Computed values

In3Ga2AlN6 in Cm / r²SCAN / E_f -0.5 eV atom⁻¹